Computed values

Within DFT-r2SCAN, tetragonal CaN2 (I4/mmm) is found to have a mass per unit volume of 2.98 g/cc.
Within r²SCAN+rVV10, tetragonal Ag5PO4Te (P4/nmm) is found to have a mass per unit volume of 7.18 g/cc, an energy relative to competing phases of -3 meV atom⁻¹ and an energy of cohesion of 4.01 eV per atom.
Within r²SCAN+rVV10, tetragonal NiMgGe (P4/nmm) is found to have a mass per unit volume of 5.59 g/cc, an energy relative to competing phases of 30 meV atom⁻¹, an energy of cohesion of 3.93 eV per atom and a DOS at the Fermi level of 0.56 per eV per atom.
orthorhombic CuF4 (Cmce) was studied in DFT-r2SCAN, where its mass per unit volume equals 4.00 g/cc, its energy relative to competing phases equals 163 meV atom⁻¹, its energy of cohesion equals 2.66 eV per atom and its DOS at the Fermi level equals 0.28 per eV per atom.
Within DFT-PBE, tetragonal MnBa2SbO6 (I4/mmm) is found to have a mass per unit volume of 6.58 g/cc, an energy of cohesion of 5.03 eV per atom and a DOS at the Fermi level of 0.02 per eV per atom.
rhombohedral MgLiH3 (R-3) was studied in DFT-r2SCAN, where its mass per unit volume equals 1.19 g/cc, its energy relative to competing phases equals 19 meV atom⁻¹ and its energy of cohesion equals 2.39 eV per atom.
Within r²SCAN+rVV10, orthorhombic InTlO2Cl2 (Pmm2) is found to have a mass per unit volume of 5.81 g/cc, an energy relative to competing phases of 35 meV atom⁻¹ and an energy of cohesion of 3.52 eV per atom.
orthorhombic Zn2LiCsSe3 (P2221) was studied in DFT-r2SCAN, where its mass per unit volume equals 4.80 g/cc and its energy of cohesion equals 2.91 eV per atom.
Within DFT-r2SCAN, A-site-ordered perovskite Mn4Cu3DyO12 is found to have a mass per unit volume of 6.72 g/cc, an energy relative to competing phases of 2 meV atom⁻¹ and a DOS at the Fermi level of 0.20 per eV per atom.
trigonal MgB2H2 (P-3m1) was studied in DFT-PBE, where its mass per unit volume equals 2.31 g/cc, its energy relative to competing phases equals 240 meV atom⁻¹ and its energy of cohesion equals 3.65 eV per atom.
Within r²SCAN+rVV10, rhombohedral HgPbCs2F6 (R-3) is found to have a mass per unit volume of 6.42 g/cc and an energy of cohesion of 3.56 eV per atom.
orthorhombic IrCuS3 (Pmma) was studied in DFT-r2SCAN, where its mass per unit volume equals 6.90 g/cc, its energy relative to competing phases equals 91 meV atom⁻¹ and its energy of cohesion equals 4.35 eV per atom.
orthorhombic ZnOs2La2 (Immm) was studied in DFT-r2SCAN, where its mass per unit volume equals 10.66 g/cc, its energy of cohesion equals 5.29 eV per atom and its DOS at the Fermi level equals 0.61 per eV per atom.
Within r²SCAN+rVV10, orthorhombic NpLuSe4 (Pmma) is found to have a mass per unit volume of 8.42 g/cc, an energy relative to competing phases of 46 meV atom⁻¹, an energy of cohesion of 5.05 eV per atom and a DOS at the Fermi level of 0.31 per eV per atom.
Within r²SCAN+U, FeVO4 (Pnma) is found to have a mass per unit volume of 3.94 g/cc. Experiment gives FeVO4 (phase not stated) a density of 3.65 g/cm³ (crystalline phase).
cubic AlZnNiLi (F-43m) was studied in DFT-r2SCAN, where its mass per unit volume equals 5.32 g/cc, its energy of cohesion equals 3.17 eV per atom and its DOS at the Fermi level equals 0.33 per eV per atom.
Within DFT-PBE, orthorhombic MnReCaB6 (Imm2) (non-spin-polarized) is found to have a mass per unit volume of 6.67 g/cc, an energy of cohesion of 6.06 eV per atom and a DOS at the Fermi level of 0.45 per eV per atom.
orthorhombic NaCa4B3O9 (Ama2) was studied in DFT-r2SCAN, where its mass per unit volume equals 3.09 g/cc, its energy relative to competing phases equals 3 meV atom⁻¹ and its energy of cohesion equals 6.16 eV per atom. When it is measured, the density is 3.056 g/cm³ (polycrystal, X-ray density, powder X-ray diffraction).
Within r²SCAN+rVV10, TaO2F (Pc) is found to have a mass per unit volume of 7.57 g/cc, an energy relative to competing phases of 102 meV atom⁻¹ and an energy of cohesion of 6.90 eV per atom.
Within r²SCAN+rVV10, hexagonal MgCsI3 (P63/mmc) is found to have a mass per unit volume of 4.46 g/cc, an energy relative to competing phases of -22 meV atom⁻¹ and an energy of cohesion of 2.87 eV per atom.
Within DFT-r2SCAN, hexagonal GaCoLu (P-62m) is found to have a mass per unit volume of 10.14 g/cc, an energy relative to competing phases of 72 meV atom⁻¹, an energy of cohesion of 4.36 eV per atom and a DOS at the Fermi level of 0.52 per eV per atom.
Within DFT-r2SCAN, trigonal Co3KO6 (P-31m) is found to have a mass per unit volume of 4.00 g/cc and an energy of cohesion of 4.58 eV per atom.
Within r²SCAN+U, Na5Al3Cr2O10 (P-1) is found to have a mass per unit volume of 3.93 g/cc and an energy relative to competing phases of 19 meV atom⁻¹.
hexagonal SnCdBa (P-62m) was studied in DFT-r2SCAN, where its mass per unit volume equals 6.27 g/cc, its energy relative to competing phases equals 92 meV atom⁻¹, its energy of cohesion equals 2.70 eV per atom and its DOS at the Fermi level equals 0.14 per eV per atom.